Crystal & System & Functional & Remark & Surface stress fxx (x along the 5.23 Å cell edge, tensile > 0) [N/m] & in-plane surface stress normal to the 5.23 Å lattice vector (positive = tensile) [N/m] & Magnitude of the surface shear stress along the 5.23 Å cell edge [N/m] \\
\hline
slab model of the monoclinic ZrO₂ (-101) surface (P21/c, free-standing, 8 cation layers) & 3 H₂O adsorbed on each surface per 35 Å² cell & r2SCAN+rVV10 & not checked against measurements & 1.83 & -0.79 & 0.01 \\